| Compound | Case | Method | Remark | Result |
|---|---|---|---|---|
| gaseous TaMeCl3 | name: trichloro(methyl)tantalum | CCSD(T)//ωB97X-D3(BJ) | not checked against measurements | vertical ionization energy 7.24 eV; adiabatic ionization energy 6.81 eV; vertical electron affinity 1.10 eV |
| gaseous HfF2(NH2) | name: amidodifluorohafnium | r2SCAN-D4//ωB97X-D3(BJ) | not checked against measurements | vertical ionization energy 7.52 eV; adiabatic ionization energy 7.21 eV; vertical electron affinity 0.58 eV; adiabatic electron affinity 0.59 eV; anion vertical detachment energy 0.89 eV |
| gaseous SbH2(SiH3) | name: dihydrido(silyl)antimony | B2GP-PLYP-D3(BJ)//ωB97X-D3(BJ) | not checked against measurements | vertical ionization energy 9.20 eV; adiabatic ionization energy 8.49 eV |
| gaseous Y(SiH3)Cl2 | name: dichloro(silyl)yttrium | B2GP-PLYP-D3(BJ)//ωB97X-D3(BJ) | not checked against measurements | vertical ionization energy 8.88 eV; adiabatic ionization energy 8.05 eV; vertical electron affinity 1.41 eV; adiabatic electron affinity 1.56 eV; anion vertical detachment energy 1.69 eV |
| gaseous WPhF5 | name: pentafluoro(phenyl)tungsten | B2GP-PLYP-D3(BJ)//ωB97X-D3(BJ) | not checked against measurements | vertical ionization energy 9.80 eV; adiabatic ionization energy (the cation is rearranged) 9.38 eV; vertical electron affinity 2.50 eV; adiabatic electron affinity 3.01 eV; anion vertical detachment energy 3.43 eV |
| gaseous SiH2(vinyl) | name: dihydrido(vinyl)silicon | ωB97M-V//ωB97X-D3(BJ) | not checked against measurements | vertical ionization energy 7.74 eV; adiabatic ionization energy 7.03 eV; vertical electron affinity 0.86 eV; adiabatic electron affinity 1.37 eV; anion vertical detachment energy 1.83 eV |
| gaseous CO(OH)2 | name: carbonic acid | ωB97M-V//ωB97X-D3(BJ) | - | vertical ionization energy 11.60 eV; adiabatic ionization energy 11.07 eV |
| gaseous ReOCl3 | name: trichlorooxorhenium | PBE0-D3(BJ)//ωB97X-D3(BJ) | not checked against measurements | vertical ionization energy 9.04 eV; adiabatic ionization energy 8.82 eV; vertical electron affinity 2.30 eV; adiabatic electron affinity 2.53 eV; anion vertical detachment energy 2.87 eV |
| gaseous Fe(NO) | name: nitrosyliron | ωB97M-V//ωB97X-D3(BJ) | not checked against measurements; a ground state's spin is unsure; spin-contaminated | vertical ionization energy 7.17 eV; adiabatic ionization energy 7.07 eV; vertical electron affinity 1.38 eV; adiabatic electron affinity 1.44 eV |
| gaseous NHF2 | name: difluoroamine | B2GP-PLYP-D3(BJ)//ωB97X-D3(BJ) | - | vertical ionization energy 12.28 eV |
| gaseous MoBr(CO) | name: bromo(carbonyl)molybdenum | PBE0-D3(BJ)//ωB97X-D3(BJ) | not checked against measurements | vertical ionization energy 8.40 eV; adiabatic ionization energy 8.00 eV; vertical electron affinity 1.22 eV; adiabatic electron affinity 1.53 eV; anion vertical detachment energy 1.84 eV |
| gaseous HfCpH3 | name: (cyclopentadienyl)trihydridohafnium | B2GP-PLYP-D3(BJ)//ωB97X-D3(BJ) | not checked against measurements | vertical ionization energy 9.78 eV; adiabatic ionization energy (the cation is rearranged) 7.95 eV; vertical electron affinity 0.07 eV; adiabatic electron affinity 0.29 eV; anion vertical detachment energy 0.50 eV |